Relaxed structures from a DFT study of atomic Al adsorbed on Al-terminated RuAl(100) precovered with 14.9 Al per nm²

They can include metastable forms and reference structures, such as a clean host or a free molecule. Learned potentials proposed many of the starting structures, and made any amorphous part.

A slab (Al97Ru54), relaxed in rev-vdW-DF2 with the first 72 atoms held:
151
Lattice="12.6974 0 0 0 12.6974 0 0 0 25" pbc="T T F"
Al 0 0 6
Al 4.233 0 6
Al 8.465 0 6
Al 2.116 2.116 6
Al 6.349 2.116 6
Al 10.581 2.116 6
Al 0 4.233 6
Al 4.233 4.233 6
Al 8.465 4.233 6
Al 2.116 6.349 6
Al 6.349 6.349 6
Al 10.581 6.349 6
Al 0 8.465 6
Al 4.233 8.465 6
Al 8.465 8.465 6
Al 2.116 10.581 6
Al 6.349 10.581 6
Al 10.581 10.581 6
Ru 2.116 0 7.496
Ru 6.349 0 7.496
Ru 10.581 0 7.496
Ru 0 2.116 7.496
Ru 4.233 2.116 7.496
Ru 8.465 2.116 7.496
Ru 2.116 4.233 7.496
Ru 6.349 4.233 7.496
Ru 10.581 4.233 7.496
Ru 0 6.349 7.496
Ru 4.233 6.349 7.496
Ru 8.465 6.349 7.496
Ru 2.116 8.465 7.496
Ru 6.349 8.465 7.496
Ru 10.581 8.465 7.496
Ru 0 10.581 7.496
Ru 4.233 10.581 7.496
Ru 8.465 10.581 7.496
Al 0 0 8.993
Al 4.233 0 8.993
Al 8.465 0 8.993
Al 2.116 2.116 8.993
Al 6.349 2.116 8.993
Al 10.581 2.116 8.993
Al 0 4.233 8.993
Al 4.233 4.233 8.993
Al 8.465 4.233 8.993
Al 2.116 6.349 8.993
Al 6.349 6.349 8.993
Al 10.581 6.349 8.993
Al 0 8.465 8.993
Al 4.233 8.465 8.993
Al 8.465 8.465 8.993
Al 2.116 10.581 8.993
Al 6.349 10.581 8.993
Al 10.581 10.581 8.993
Ru 2.116 0 10.489
Ru 6.349 0 10.489
Ru 10.581 0 10.489
Ru 0 2.116 10.489
Ru 4.233 2.116 10.489
Ru 8.465 2.116 10.489
Ru 2.116 4.233 10.489
Ru 6.349 4.233 10.489
Ru 10.581 4.233 10.489
Ru 0 6.349 10.489
Ru 4.233 6.349 10.489
Ru 8.465 6.349 10.489
Ru 2.116 8.465 10.489
Ru 6.349 8.465 10.489
Ru 10.581 8.465 10.489
Ru 0 10.581 10.489
Ru 4.233 10.581 10.489
Ru 8.465 10.581 10.489
Al 4.208 0.024 11.947
Al 6.335 2.135 11.946
Al 10.595 2.103 11.942
Al 0.014 4.218 11.939
Al 8.451 4.246 11.948
Al 2.138 6.333 11.939
Al 10.563 6.362 11.946
Al 4.254 8.443 11.944
Al 12.673 8.49 11.947
Al 6.365 10.56 11.939
Al 8.48 12.683 11.939
Al 2.121 2.109 11.978
Al 4.238 4.237 11.98
Al 6.348 6.349 11.984
Al 8.46 8.459 11.98
Al 2.086 10.612 11.954
Al 10.588 10.576 11.978
Al 0.01 12.688 11.985
Ru 0.004 6.347 13.436
Ru 2.118 8.474 13.419
Ru 4.223 10.579 13.419
Ru 6.351 12.694 13.436
Ru 0.005 2.111 13.531
Ru 8.474 2.108 13.457
Ru 2.124 4.237 13.533
Ru 10.589 4.223 13.457
Ru 8.46 10.573 13.533
Ru 10.587 12.693 13.531
Ru 2.11 0.006 13.613
Ru 4.228 2.125 13.557
Ru 6.346 4.236 13.561
Ru 4.238 6.357 13.579
Ru 8.461 6.351 13.561
Ru 6.34 8.459 13.579
Ru 10.572 8.469 13.558
Ru 12.691 10.587 13.613
Al 8.435 0.024 14.764
Al 6.389 2.069 14.76
Al 10.565 2.132 14.781
Al 8.51 4.188 14.76
Al 12.673 4.263 14.764
Al 10.628 6.308 14.76
Al 2.071 6.394 14.757
Al 0.052 8.399 14.76
Al 4.167 8.531 14.794
Al 2.178 10.519 14.817
Al 6.303 10.626 14.757
Al 4.298 12.645 14.76
Al 12.668 0.029 14.905
Al 2.102 2.169 14.876
Al 4.231 4.238 14.896
Al 6.359 6.338 14.911
Al 8.459 8.466 14.896
Al 10.529 10.596 14.876
Al 0.009 10.416 16.527
Al 2.282 12.688 16.527
Al 4.372 1.966 16.613
Al 6.519 4.059 16.65
Al 8.638 6.179 16.65
Al 4.085 6.505 16.626
Al 10.731 8.325 16.613
Al 6.193 8.612 16.627
Al 6.351 0.004 16.683
Al 10.449 0.135 16.748
Al 8.475 2.106 16.664
Al 12.562 2.249 16.747
Al 10.591 4.222 16.664
Al 1.966 4.393 16.663
Al 12.694 6.346 16.684
Al 8.304 10.731 16.662
Al 2.068 8.409 16.762
Al 4.288 10.63 16.762
Al 4.255 4.239 18.139
Al 8.459 8.442 18.139
Al 2.165 2.166 18.216
Al 6.359 6.339 18.159
Al 10.531 10.532 18.217
Al 0.107 12.591 18.232
Al 2.087 10.61 18.331

A slab (Al97Ru54), relaxed in rev-vdW-DF2 with the first 72 atoms held:
151
Lattice="12.6974 0 0 0 12.6974 0 0 0 25" pbc="T T F"
Al 0 0 6
Al 4.233 0 6
Al 8.465 0 6
Al 2.116 2.116 6
Al 6.349 2.116 6
Al 10.581 2.116 6
Al 0 4.233 6
Al 4.233 4.233 6
Al 8.465 4.233 6
Al 2.116 6.349 6
Al 6.349 6.349 6
Al 10.581 6.349 6
Al 0 8.465 6
Al 4.233 8.465 6
Al 8.465 8.465 6
Al 2.116 10.581 6
Al 6.349 10.581 6
Al 10.581 10.581 6
Ru 2.116 0 7.496
Ru 6.349 0 7.496
Ru 10.581 0 7.496
Ru 0 2.116 7.496
Ru 4.233 2.116 7.496
Ru 8.465 2.116 7.496
Ru 2.116 4.233 7.496
Ru 6.349 4.233 7.496
Ru 10.581 4.233 7.496
Ru 0 6.349 7.496
Ru 4.233 6.349 7.496
Ru 8.465 6.349 7.496
Ru 2.116 8.465 7.496
Ru 6.349 8.465 7.496
Ru 10.581 8.465 7.496
Ru 0 10.581 7.496
Ru 4.233 10.581 7.496
Ru 8.465 10.581 7.496
Al 0 0 8.993
Al 4.233 0 8.993
Al 8.465 0 8.993
Al 2.116 2.116 8.993
Al 6.349 2.116 8.993
Al 10.581 2.116 8.993
Al 0 4.233 8.993
Al 4.233 4.233 8.993
Al 8.465 4.233 8.993
Al 2.116 6.349 8.993
Al 6.349 6.349 8.993
Al 10.581 6.349 8.993
Al 0 8.465 8.993
Al 4.233 8.465 8.993
Al 8.465 8.465 8.993
Al 2.116 10.581 8.993
Al 6.349 10.581 8.993
Al 10.581 10.581 8.993
Ru 2.116 0 10.489
Ru 6.349 0 10.489
Ru 10.581 0 10.489
Ru 0 2.116 10.489
Ru 4.233 2.116 10.489
Ru 8.465 2.116 10.489
Ru 2.116 4.233 10.489
Ru 6.349 4.233 10.489
Ru 10.581 4.233 10.489
Ru 0 6.349 10.489
Ru 4.233 6.349 10.489
Ru 8.465 6.349 10.489
Ru 2.116 8.465 10.489
Ru 6.349 8.465 10.489
Ru 10.581 8.465 10.489
Ru 0 10.581 10.489
Ru 4.233 10.581 10.489
Ru 8.465 10.581 10.489
Al 10.602 2.104 11.94
Al 0.017 4.204 11.936
Al 8.441 4.249 11.95
Al 2.145 6.332 11.936
Al 10.543 6.38 11.95
Al 4.245 8.444 11.94
Al 12.666 8.503 11.95
Al 2.1 10.605 11.95
Al 6.366 10.566 11.941
Al 8.481 12.68 11.941
Al 0.011 0.002 11.985
Al 4.218 0.018 11.95
Al 2.118 2.115 11.985
Al 6.331 2.131 11.95
Al 4.234 4.231 11.985
Al 6.347 6.338 11.985
Al 8.471 8.454 11.982
Al 10.592 10.575 11.982
Ru 8.471 2.103 13.444
Ru 10.589 4.237 13.431
Ru 12.69 6.356 13.379
Ru 2.112 8.457 13.431
Ru 4.246 10.575 13.445
Ru 10.591 0.009 13.527
Ru 2.106 4.243 13.549
Ru 6.34 8.455 13.527
Ru 8.475 10.572 13.523
Ru 6.364 12.682 13.457
Ru 2.119 0.012 13.578
Ru 0.009 2.128 13.567
Ru 4.226 2.123 13.566
Ru 6.337 4.23 13.578
Ru 4.221 6.339 13.566
Ru 8.458 6.344 13.582
Ru 10.563 8.483 13.647
Ru 0.004 10.588 13.581
Al 8.451 0.009 14.784
Al 6.397 2.057 14.761
Al 10.544 2.159 14.764
Al 8.519 4.17 14.754
Al 12.655 4.316 14.777
Al 10.658 6.285 14.778
Al 2.033 6.391 14.776
Al 0.064 8.389 14.778
Al 4.19 8.502 14.764
Al 2.177 10.527 14.754
Al 6.339 10.595 14.784
Al 4.291 12.649 14.761
Al 12.688 0.029 14.895
Al 2.117 2.145 14.914
Al 4.204 4.232 14.914
Al 6.319 6.358 14.895
Al 8.381 8.476 14.889
Al 10.571 10.665 14.889
Al 10.582 8.466 16.416
Al 4.403 1.946 16.646
Al 12.545 2.284 16.626
Al 6.494 4.077 16.591
Al 8.575 6.167 16.581
Al 4.065 6.501 16.627
Al 0.18 10.469 16.584
Al 2.271 12.551 16.592
Al 10.432 0.172 16.738
Al 8.462 2.11 16.686
Al 10.582 4.247 16.7
Al 1.887 4.462 16.725
Al 2.102 8.464 16.7
Al 6.179 8.614 16.739
Al 4.239 10.583 16.685
Al 6.381 12.665 16.693
Al 8.383 10.663 16.813
Al 12.572 6.475 16.964
Al 0.061 0.033 18.143
Al 2.123 2.119 18.122
Al 4.23 4.226 18.123
Al 6.317 6.287 18.143
Al 8.461 8.278 18.269
Al 10.766 10.59 18.27
Al 11.135 7.92 18.95
